With DFT (r2SCAN), we obtain for a sheet of Cu2WP2Cl2 (remark: doubtful) an electron affinity χ of 3.67 eV.